According to DD-RSH-CAM, Ba on Zn's site in Zn4SeS3 (space group P-43m) (an ordered alloy) has a 300 K emission peak width (FWHM) for capture of a CBM electron by the +1 charge state of 0.46 eV.
At the hybrid DFT (HSE06) level, an In-for-Hf substitution next to a Lu-for-Hf substitution in monoclinic HfO2 (space group P2_1/c, #14) (spin state with total moment 1 μB for defect charge -1 and 0 μB for defect charge -2, metastable form of the defect at charge -1) (remark: one charge is never the lowest (negative U); the pair isn't bound at some charges) shows an E(1-/2-) - E_VBM of 0.69 eV and an E_CBM - E(1-/2-) of 5.03 eV.